Mn₃NSn in Cmcm / PBEsol+DMFT / computed band gap E_g: 0.00 eV
Sc2Ir3PdSi4 in P-4m2 / HSE06 / computed band gap E_g: 0.00 eV
SnGe2SeTe2 in Cm / HSE06@PBE / computed band gap E_g: 0.62 eV
O₆Pb₂ScTa in I4/m, pressure: 6 GPa / HSE06 / computed band gap E_g: 3.36 eV
Bi₂NiSc in P4/nmm / HSE06 / computed band gap E_g: 0.00 eV
Bi₃InS₆ in R3m, pressure: 1 GPa / optB86b-vdW / computed band gap E_g: 0.78 eV
CuPPt₅ in P4/mmm, uniaxial [100] strain of +2.4% / BEEF-vdW / computed band gap E_g: 0.00 eV
CdMoO₆Sr₂ in Fm-3m, lattice fixed to that of Sr₂UCdO₆ / r2SCAN / computed band gap E_g: 2.57 eV
CCo₄P in Fddd / r2SCAN / computed band gap E_g: 0.00 eV
Au₂MoO₄ in Fd-3m / mBJ / computed band gap E_g: 1.70 eV
SiTiZr in Pnma / PBEsol / computed band gap E_g: 0.00 eV
PdPtSi₂ in P2₁/m / SCAN / computed band gap E_g: 0.00 eV